First-principles data

Within RPBE on rescaled rev-vdW-DF2 geometries, the NiSi(111) slab with one In atom substituted at the Si site 4.9 Å below its Ni/Si-terminated surface (cell edges b₀ < a₀ < c₀) (remark: the same calculation in rev-vdW-DF2 missed its lab check on pure metals) is found to have a ΔE for host + InH3(g) → host with In in place of one Si + 3/2 H2(g) + Si(s) of -0.38 eV. Within rev-vdW-DF2, C substituting for one Si atom at a depth of 0.4 Å in Si-terminated NbSi2(10-12) (C moves off-site on relaxation) (remark: this method missed its lab check on pure metals) is found to have a formation energy of substitutional C at the Si site with respect to CH4(g) − 2 H2(g) and Si(s) of 2.91 eV and a segregation energy relative to the equivalent site 4.1 Å below the surface (negative if this site is favored) of -1.26 eV. Si-terminated PtSi(011) with one Pt atom 1.0 Å below the surface replaced by Ru (cell edges b₀ < a₀ < c₀) was studied in RPBE on rescaled rev-vdW-DF2 geometries (remark: the same calculation in rev-vdW-DF2 missed its lab check on pure metals), where its substitution energy of Ru for Pt relative to bulk Ru and bulk Pt equals 0.26 eV and its segregation energy relative to the equivalent site 4.0 Å below the surface (negative if this site is favored) equals 0.42 eV. a substitutional Cu impurity at a lattice site 2.5 Å beneath the (111) surface of Mo was studied in BEEF-vdW on rescaled rev-vdW-DF2 geometries (remark: the same calculation in rev-vdW-DF2 missed its lab check on pure metals), where its substitution energy of Cu for Mo relative to bulk Cu and bulk Mo equals 1.36 eV.